formula & space group & case & functional & remark & result \\
\hline
monoclinic HfO$_{2}$ & - & nitrogen atom occupying an oxygen lattice site paired with a nitrogen atom occupying an oxygen lattice site (N$_{O}$–N$_{O}$) & HSE06 hybrid DFT & N_O–N_O(+6) may not be converged & pairing energy (N$_{O}$ (q = +2) + N$_{O}$ (q = +4) -> (N$_{O}$-N$_{O}$) (q = +6), positive if bound) 1.48 eV \\
orthorhombic Ag$_{3}$(NO$_{3}$)$_{2}$(N$_{3}$) & Cmc2$_{1}$ & (010)-oriented surface, top layer N, then NO$_{4}$, from the bulk band edges & r2SCAN meta-GGA & - & ionization potential 6.0 eV \\